Formula & Space group & Functional & Field gradient Vzz (V) [×10²¹ V/m²] & Field gradient's asymmetry (V) & Quadrupole coupling size (V) [MHz] & Highest NQR line (V) [MHz] & Field gradient Vzz (Cu) [×10²¹ V/m²] & Field gradient's asymmetry (Cu) \\
\hline
ZnCuV & No. 107 & r²SCAN & 1.42 & 0.10 & 1.79 & 0.383 & -0.21 & 0.23 \\